DFT results

- α-BiB3O6 in C2, +2.25% biaxial strain in the (100) plane, other dimensions held: PBE energy relative to the unstrained cell 5.071 meV/atom, mean in-plane stress, positive in tension 2.788 GPa
- Ba3SrO4 in Pm-3m, +2.25% shear strain between [110] and [001]: PET-OMat-S+D3(BJ) (machine-learned potential) energy relative to the unstrained cell 1.227 meV/atom, shear stress 0.832 GPa
- SnGe in I-4m2, +3.6% uniaxial strain along [110]: GFN1-xTB (tight binding) energy relative to the unstrained cell 8.059 meV/atom, uniaxial stress, positive in tension 3.562 GPa
- Ti3AlC2 in P63/mmc, +1.5% biaxial strain in the (0001) plane: PET-OMat-S (machine-learned potential) energy relative to the unstrained cell 6.386 meV/atom, mean in-plane stress, positive in tension 5.218 GPa
- WSTe in P-6m2, hexagonal, [11-20] axis strained by +3.6%, remaining dimensions unchanged: LDA (remark: doubtful: it includes the strain energy of another functional's geometry) energy relative to the unstrained cell 19.36 meV/atom
- InGa3Al2As6 in P3m1, trigonal, (11-20) biaxial strain, ε = +0.5%: PET-OMAD-S (machine-learned potential) energy relative to the unstrained cell 0.456 meV/atom, mean in-plane stress, positive in tension 0.622 GPa
- Cd3Hg3Zn2Se8 in Cmm2, +2.4% biaxial strain in the (001) plane: PET-OMat-S (machine-learned potential) energy relative to the unstrained cell 4.614 meV/atom, mean in-plane stress, positive in tension 1.068 GPa
- Ir2PtPdSi4 in Pm, +0.8% biaxial strain in the (001) plane: PET-MAD-S 1.6 (machine-learned potential) energy relative to the unstrained cell 1.839 meV/atom, mean in-plane stress, positive in tension 2.493 GPa
- MgCr2O4 in I41/amd, tetragonal, +3% biaxial strain in (001), no Poisson relaxation: rigid-ion Morse (force field) (remark: doubtful) energy relative to the unstrained cell 21.95 meV/atom, mean in-plane stress, positive in tension 10.38 GPa
- K4ZnBiAs in R3m, rhombohedral, (10-10) biaxial strain, ε = -1%: PBE energy relative to the unstrained cell 0.784 meV/atom, mean in-plane stress, positive in tension -0.305 GPa
- GeSc2Se2Te2 in I-4m2, tetragonal, (001) biaxial strain, ε = +1.6%: PBEsol energy relative to the unstrained cell 5.832 meV/atom, mean in-plane stress, positive in tension 2.392 GPa
- MoSSe in P-6m2, hexagonal, (0001) biaxial strain, ε = -0.8%: GFN1-xTB (tight binding) (remark: doubtful: it relaxed to a cell whose proportions differ from the given one's by over 8%) energy relative to the unstrained cell 1.299 meV/atom, mean in-plane stress, positive in tension -1.397 GPa
- Cd2Zn2S3Se in P3m1, trigonal, (0001) biaxial strain, ε = -3%: Stillinger-Weber (force field) energy relative to the unstrained cell 18.85 meV/atom, mean in-plane stress, positive in tension -4.412 GPa
- Si3C2Sn in P3m1, trigonal, (0001) biaxial strain, ε = +1.2%: PET-OMat-S (machine-learned potential) energy relative to the unstrained cell 2.818 meV/atom, mean in-plane stress, positive in tension 2.344 GPa
- Cd2SO in P4/mmm, tetragonal, +1% biaxial strain in (110), no Poisson relaxation: PBE energy relative to the unstrained cell 2.186 meV/atom, mean in-plane stress, positive in tension 1.940 GPa
- W2Mo2S3Se5 in P3m1, trigonal, (0001) biaxial strain, ε = -2%: MACE-MPA-0+D3(BJ) (machine-learned potential) energy relative to the unstrained cell 13.12 meV/atom, mean in-plane stress, positive in tension -5.569 GPa
- La2FeAlO6 in R-3, rhombohedral, under uniaxial strain of -1.5% in the [0001] direction: SevenNet-0 (machine-learned potential) energy relative to the unstrained cell 1.952 meV/atom, uniaxial stress, positive in tension -3.539 GPa
- In3Ga5Se6S2 in P3m1, trigonal, (0001) biaxial strain, ε = -1%: PET-OMAD-S+D3(BJ) (machine-learned potential) energy relative to the unstrained cell 1.626 meV/atom, mean in-plane stress, positive in tension -1.115 GPa
- cubic SrTiO3 in Pm-3m, +2% uniaxial strain along [110]: rigid-ion Morse (force field) energy relative to the unstrained cell 3.662 meV/atom, uniaxial stress, positive in tension 4.802 GPa
- thortveitite-type Y2Si2O7, under uniaxial strain of +1% in the [001] direction: r²SCAN energy relative to the unstrained cell 0.421 meV/atom, uniaxial stress, positive in tension 1.234 GPa
- half-Heusler HfNiSn, [111] axis strained by -4.5%, remaining dimensions unchanged: LDA energy relative to the unstrained cell 32.70 meV/atom, uniaxial stress, positive in tension -13.27 GPa
- AlN, two-dimensional crystal, both in-plane lattice constants changed by +0.8%: PET-OMat-S (machine-learned potential) energy relative to the unstrained cell 3.417 meV/atom, mean in-plane stress, positive in tension 1.585 N/m
- InGaN2 in P3m1, trigonal, [11-20] axis strained by -1.5%, remaining dimensions unchanged: MACE-MPA-0 (machine-learned potential) energy relative to the unstrained cell 1.888 meV/atom, uniaxial stress, positive in tension -2.948 GPa
- Pb2TiSnO6 in Pmm2, orthorhombic, (100) biaxial strain, ε = -1.5%: MACE-MPA-0 (machine-learned potential) energy relative to the unstrained cell 3.768 meV/atom, mean in-plane stress, positive in tension -3.046 GPa
- ferroelectric LiTaO3, (0001) biaxial strain, ε = +0.75%: PBEsol energy relative to the unstrained cell 0.628 meV/atom, mean in-plane stress, positive in tension 1.713 GPa
- MoSe2, two-dimensional crystal, both in-plane lattice constants changed by -1.5%: r²SCAN energy relative to the unstrained cell 7.106 meV/atom, mean in-plane stress, positive in tension -2.326 N/m
- wurtzite MgTe, (0001) biaxial strain, ε = +2%: PBE energy relative to the unstrained cell 4.934 meV/atom, mean in-plane stress, positive in tension 1.144 GPa
- RuCoPdNi in Pmmm, orthorhombic, (001) biaxial strain, ε = -3%: PBE (remark: doubtful) energy relative to the unstrained cell 24.27 meV/atom
- TiTaC2 in C2/m, monoclinic, under uniaxial strain of +1.5% in the [001] direction: PET-OMAD-S (machine-learned potential) energy relative to the unstrained cell 2.577 meV/atom, uniaxial stress, positive in tension 5.420 GPa
- Ti4Ta3VC8 in C2/m, monoclinic, under uniaxial strain of -2.4% in the [001] direction: r²SCAN energy relative to the unstrained cell 9.877 meV/atom, uniaxial stress, positive in tension -12.69 GPa
- Ta2NbN3 in P-6, hexagonal, (10-10) biaxial strain, ε = -0.5%: PBEsol energy relative to the unstrained cell 1.193 meV/atom, mean in-plane stress, positive in tension -3.202 GPa
- Ge2SiN4 in P21/m, monoclinic, -2.4% biaxial strain in (010), no Poisson relaxation: PBE (remark: doubtful) energy relative to the unstrained cell 23.17 meV/atom